DFT results

Task: estimate the derived from the RPA on the volume (on r2SCAN's orbitals) result for α-silicon nitride (No. 159).
Answer: density by the RPA 3.167 g/cm³
In the lab, it shows a density of 3.2 g/cm³ (α, ceramic, hot pressed).

Q: What does derived from the RPA on the volume (on r2SCAN's orbitals) give for Zn$_{2}$SiTe$_{4}$ (No. 121)?
A: The density by the RPA is 5.28 g/cm³.

Q: What does derived from the RPA on the volume (on r2SCAN's orbitals) give for In2Si2O7 (C2/m)?
A: The density by the RPA is 5.01 g/cm³.
When it is measured, the density is 5112 kg/m³.

Q: What does derived from the RPA on the volume (on r2SCAN's orbitals) give for SrYScTe$_{4}$ (No. 10)?
A: The density by the RPA is 5.12 g/cm³.

Q: What does derived from the RPA on the volume (on r2SCAN's orbitals) give for YCuI (No. 164)?
A: The density by the RPA is 5.629 g/cm³.

Q: What does derived from the RPA on the volume (on r2SCAN's orbitals) give for Zn$_{3}$Ta$_{2}$O$_{8}$ (No. 15)?
A: The density by the RPA is 7.125 g/cm³.

Q: What does derived from the RPA on the volume (on r2SCAN's orbitals) give for SrCu2Ga (R-3m)?
A: The density by the RPA is 5.73 g/cm³.

Task: estimate the derived from the RPA on the volume (on r2SCAN's orbitals) result for Sr2(NO3)(OH)3 (P-62m).
Answer: density by the RPA 3.603 g/cm³

Task: estimate the derived from the RPA on the volume (on r2SCAN's orbitals) result for HfTaC$_{2}$ (No. 166).
Answer: density by the RPA 13.72 g/cm³
Experimentally, Ta0.5Hf0.5C (alloy, rock salt, Fm-3m) has a density of 13.6 g/cm³ (X-ray diffraction).

Task: estimate the derived from the RPA on the volume (on r2SCAN's orbitals) result for Mn5Si3-type pentaniobium trisilicide.
Answer: density by the RPA 7.04 g/cm³
When Nb5Si3 (P63/mcm) is measured, the density is 7.05 g/cm³ (hexagonal, stabilized by carbon, nitrogen and boron).

Q: What does derived from the RPA on the volume (on r2SCAN's orbitals) give for HfCuSiAs (No. 129)?
A: The density by the RPA is 9.00 g/cm³.

Task: estimate the derived from the RPA on the volume (on r2SCAN's orbitals) result for CsLiCdTe$_{2}$ (No. 119).
Answer: density by the RPA 5.083 g/cm³

Q: What does derived from the RPA on the volume (on r2SCAN's orbitals) give for Mg$_{3}$(BO$_{3}$)(OH)$_{2}$F (No. 6)?
A: The density by the RPA is 2.847 g/cm³.

Q: What does derived from the RPA on the volume (on r2SCAN's orbitals) give for CuTaO$_{3}$ (No. 12)?
A: The density by the RPA is 7.08 g/cm³.

Q: What does derived from the RPA on the volume (on r2SCAN's orbitals) give for KLi2(OH)3 (P21/m)?
A: The density by the RPA is 2.02 g/cm³.

Task: estimate the derived from the RPA on the volume (on r2SCAN's orbitals) result for Au$_{2}$GeSeS$_{2}$ (No. 36).
Answer: density by the RPA 7.16 g/cm³